Simulation summary

crystal; space group; case; theory; maximum local spin moment [μ_B]
NiSb2O6; P42/mnm; (100) face, slab thickness = 7.0 Å; HISS; 1.778